Simulation summary

formula; space group; case; functional; remark; result
NiSi; Pnma; Mg on Ni's site; RPBE; not checked against measurements; "defect formation energy relative to the lowest-energy Mg site at the Ni-rich limit where a native defect becomes spontaneous 3.17 eV; defect formation energy relative to the lowest-energy Mg site at the Si-rich limit where a native defect becomes spontaneous 0.00 eV; relative formation energy of Mg (most stable site = 0) at chemical potentials midway between the two limits 1.30 eV"
gaseous Ga(OEt)2⁺; -; singlet, cation of: diethoxogallium; ωB97X-D3(BJ); -; "Ga–O distance (center to ligand) 1.720 Å; O-Ga-O bond angle 180 deg"
gas-phase reaction cyclo[CH2CH2CH2CH2CH2CH2CHCH] → cyclo[CH2CH2CH2CH2CH2CHCHCH] + H; -; -; a collision-limit estimate on ωB97M-V//PBE0-D3(BJ) with Lindemann falloff; not checked against measurements; log₁₀ kub (s⁻¹), upper bound at T = 300 °C and p(N₂) = 100 Pa -15.0
AlN(0001), with three F for every four top Al atoms; -; etch step *AlF + *N + HF(g) + H2O(g) → *AlF-F + *N-H + H2O(g) (HF splitting its H-F bond over AlF and N, with H2O as the proton's relay), at a site with one N that starts bonded to Al at 1.91, Al at 1.93, Al at 1.94 and Al at 1.95 Å, 1.00 nm² cell; rev-vdW-DF2//r2SCAN+rVV10; "not checked against measurements; a better way to the gas may need less; a higher saddle may lie on the way; a lower path may exist; other bonds change too; the polar slab has an unscreened field; the saddle covers only a later part of the step"; overall activation energy (maximum energy rise from any state to any later state, desorption included) 3.29 eV